First-principles data

Cd5PbSe6 (C2/m) / DFT (PBEsol) / shear modulus (VRH average) 30.30 GPa / polycrystalline Young's modulus (Hill) 79.00 GPa / Poisson's ratio νH in the Hill approximation 0.303 / longitudinal sound velocity vl (polycrystalline) 3.805 km s⁻¹ / polycrystalline transverse sound velocity 2.021 km s⁻¹ / Debye temperature from elastic wave velocities 235.8 K
HfSi5C6 (R3) / rMS-RPBEl / V/N 11.3 Å³ per atom
Sn3Pb3SeS5 (Cm), biaxially strained by -0.75% in the (100) plane / HSE06 hybrid DFT / calculated direct band gap 1.274 eV / strain energy per atom 0.496 meV per atom / ⟨σ∥⟩ (tension positive) -0.404 GPa
HgMgLiSb (F-43m) / PET-OMat-S (machine-learned potential) / bulk modulus B0 42 GPa
Ba2Sr2AsSbBr2 (P2/m) / B1WC / V/N 36.9 Å³ per atom
SnTaTi2 (Cmcm) / HSE06 hybrid DFT / calculated energy band gap 0.00 eV
GaIn3P3As (Amm2), biaxially strained by +1% in the (001) plane / SevenNet-0 (machine-learned potential) (remark: without LO-TO splitting) / highest Γ-point phonon frequency 317 cm^-1
RuInCsH6 (P312) / DFT-LDA / E_form -0.27 eV atom⁻¹
PbBa2S3 (P-3m1) / HSE06 hybrid DFT / electron band mass 0.37 m₀
CuPtZr4 (I422) / MACE-MPA-0 (machine-learned potential) (remark: without LO-TO splitting) / highest Γ-point phonon frequency 204 cm^-1
GaCuRhCa2 (Imm2), at a pressure of 1.5 GPa / HISS / density of electronic states g(E) within roughly 0.2 eV on either side of the Fermi level 0.353 states/eV per atom
Ga4Au2Sc (R-3m) / r2SCAN meta-GGA / V/N 17.9 Å³ per atom
ordered Zr0.5Ti0.5Ni3 (Cmmm) / DFT-LDA / V/N 11.7 Å³ per atom
Ga4InAgS4Se4 (P-42m) / GW (G0W0 from r2SCAN) / calculated energy band gap 1.59 eV
GaIn5P4Sb2 (C222) / B1WC / calculated direct band gap 0.602 eV
Sr2ZnCd3Ga2Si2 (C2) / r2SCAN meta-GGA / density of electronic states g(E) within roughly 0.2 eV on either side of the Fermi level 0.229 states/eV per atom